KLi₃Te₂ (C2/m) by DFT-r2SCAN -> atomic volume 28 Å^3/atom
AgGa₃ScTb (P3m1) by DFT-r2SCAN -> ρ 7.35 g/cm³, energy relative to competing phases 18 meV atom⁻¹, DOS at EF 0.21 per eV per atom
BS₃Tl₃ (P2₁/m) by DFT-HSE06 -> computed VBM–CBM gap 1.5 eV
molybdenum diphosphide (Cmc2₁) by DFT-r2SCAN -> atomic volume 15 Å^3/atom